We ran r2SCAN+rVV10 on Ca4AsTe2Br (space group P2/m, monoclinic) and found that its conduction-band effective mass along b is 0.30 mₑ, its effective electron mass m*_e (∥ [101]) is 0.31 mₑ and its effective electron mass m*_e (∥ [10−1]) is 1.5 mₑ.
We ran DFT (r2SCAN) on BaNpO2(PO4)·H2O (space group P2_1/c, monoclinic) and found that its conduction-band effective mass along b is 19 mₑ and its electron mass parallel to the c-axis is 24 mₑ.